Calculated properties

Within DFT-r2SCAN, vanadium monoxide (Pm-3m) is found to have a maximum local magnetic moment of 0.63 μ_B, a saturation magnetic polarisation J_s of 0.05 T, a modulus of the electron spin polarization P(E_F) of 15 % and a ferromagnetic stabilization energy relative to the lowest competing magnetic order of -7.7 meV per magnetic atom.
the (101) Nb19Ge5 surface (P2/m) was studied in DFT-r2SCAN, where its surface formation energy equals 2.25 J/m2.
Within DFT-r2SCAN, Li2In3Ge3 (Imm2) is found to have an atomic volume of 23.0 A^3/atom.
CsCdAuTe2 (Cccm) was studied in r2SCANh, where its static dielectric constant equals 11.0.
Within r2SCAN+rVV10, CdSb2O4 (P21/m) is found to have an atomic volume of 15.9 A^3/atom.
DyHgGa (P63mc) was studied in DFT-PBEsol (remark: 4f moments left out), where its magnetization M equals 0.00 Bohr magnetons per atom.
B3 beryllium telluride was studied in evGW0, where its calculated bandgap equals 3.34 eV. Experimentally, it has a band gap of 2.8 eV (indirect).
GaGeSe (R-3m) was studied in r2SCAN+D4, where its atomic volume equals 24.2 A^3/atom.
AlZnSc2 (Fm-3m) was studied in r2SCAN+rVV10, where its rigidity modulus equals 53 GPa and its Young's modulus equals 132 GPa.
Within DFT-HSE06, tetragonal zircon BiVO4 (I41/amd) is found to have a calculated bandgap of 3.68 eV.
TiCrN2 (R-3m) was studied in DFT-r2SCAN, where its rigidity modulus equals 193 GPa and its Young's modulus equals 472 GPa.
Within DFT-r2SCAN, Ti4CN3 (Pm-3m) is found to have a compression modulus of 290 GPa.
Within r2SCAN+D4, the (0001) surface of GaBCH3F3 (P-3m1) is found to have a surface formation energy of 0.03 J/m2.
the (001) trifluorosulfonium tetrafluoroborate surface (P-4) was studied in r2SCAN+rVV10, where its surface formation energy equals 0.07 J/m2.
Within DFT-r2SCAN, MgSiO3 (Pbca) is found to have a formation energy from the elements of -3.07 eV/atom. Experiment gives MgSiO3 (Pbca) a formation enthalpy of -1546.8 kJ/mol (enstatite, 298 K).
Within DFT-r2SCAN, the (010) Sn2SrO5 surface (Cmcm) is found to have a surface formation energy of 0.67 J/m2.